First-principles data

Formula	Space group	Case	Functional	Remark	Result
In3Ga2AlAs6	Cm	-	PET-OMAD-S (machine-learned potential)	-	G_VRH 28.99 GPa; modulus of elasticity (Hill average) 74.58 GPa
MgHg4S5	I-4m2	-	PBEsol	-	crystal density 6.589 g cm⁻³; mean nearest-neighbour (NN) spacing 2.519 angstrom; cell length a 4.147 angstrom; c 28.92 angstrom; mean S-site bond distance (CN = 4) 2.529 angstrom
perovskite MgGeO3	-	+3% uniaxial strain along [001]	PBEsol	-	effective mass of electrons 0.37 m_0
Sn3Sb4	P6_3/m	-	MS2	doubtful: it includes the strain energy of another functional's geometry	E_form 0.24 eV per atom